First-principles data

tetragonal NbZrSi (P4/nmm) was studied in r2SCAN, where its computed band gap equals 0.00 eV.

triclinic Ag3BiRu2S6O24 (P-1) was studied in r2SCAN, where its G-modulus equals 20 GPa and its modulus of elasticity equals 52 GPa.

Within r²SCAN+rVV10, triclinic In7MnZnAg7Te12Se4 (P1) is found to have a G-modulus of 14 GPa and a modulus of elasticity of 38 GPa.

LiAc2AgO4 (P4/mmm) was studied in r²SCANh, where its computed smallest direct gap equals 3.25 eV, its computed band gap with SOC equals 1.97 eV, its mass density equals 8.17 g/cm3 and its energy relative to competing phases equals 84 meV/atom.